Simulation summary

## monoclinic HfO$_2$ (P2$_1$/c), vacancy on the O sublattice, O site with Hf coordination number 4 and average bond distance 2.20 Å, supercell moment 1 μB for charge +1, 0 μB for charge 0, metastable atomic arrangement for charge +1
DFT-HSE06 results
mass-weighted atomic displacement between the relaxed +1 and 0 charge states: 2.93 amu^½ Å
largest shift in atomic position between the relaxed +1 and 0 charge states: 0.10 Å

## β-Si$_3$N$_4$ (P6$_3$/m), Ge replacing N, N site with Si coordination number 3 and average bond distance 1.73 Å, supercell moment 1 μB for charge 0, 0 μB for charge -1, metastable atomic arrangement for charge -1
DD-r²SCAN results
remark: one charge is never the lowest (negative U)
mass-weighted atomic displacement between the relaxed 0 and -1 charge states: 0.92 amu^½ Å
largest shift in atomic position between the relaxed 0 and -1 charge states: 0.13 Å

## 4H-SiC (P63mc), interstitial O, net spin 1 μB at charge +1 and 0 μB at charge 0, in a metastable form at charge 0
DD-r²SCAN results
mass-weighted atomic displacement between the relaxed +1 and 0 charge states: 3.65 amu^½ Å
largest shift in atomic position between the relaxed +1 and 0 charge states: 0.46 Å

## wurtzite GaN, interstitial H atom, net spin moment: 1 μB for charge 0, 0 μB for charge -1
DD-r²SCAN results
remark: one charge is never the lowest (negative U)
mass-weighted atomic displacement between the relaxed 0 and -1 charge states: 2.21 amu^½ Å
largest shift in atomic position between the relaxed 0 and -1 charge states: 0.23 Å

## alpha-quartz SiO$_2$, Y replacing Si, net spin moment: 2 μB for charge +1, 1 μB for charge 0
DFT-HSE06 results
remark: it has rearranged away from the named sites; the same atoms are lower as another defect
mass-weighted atomic displacement between the relaxed +1 and 0 charge states: 6.46 amu^½ Å
largest shift in atomic position between the relaxed +1 and 0 charge states: 0.51 Å

## alpha-Al$_2$O$_3$, interstitial Au atom, net spin moment: 1 μB for charge +2, 0 μB for charge +1
HISS results
remark: the same atoms are lower as another defect; it has rearranged away from the named sites
mass-weighted atomic displacement between the relaxed +2 and +1 charge states: 6.02 amu^½ Å
largest shift in atomic position between the relaxed +2 and +1 charge states: 0.41 Å

## diamond cubic Si (Fd-3m), Al on Si's site next to Au on Si's site, net spin 1 μB at charge +1 and 2 μB at charge 0
DFT-r2SCAN results
remark: the spin is unsure; depends on the cell's size
mass-weighted atomic displacement between the relaxed +1 and 0 charge states: 0.87 amu^½ Å
largest shift in atomic position between the relaxed +1 and 0 charge states: 0.04 Å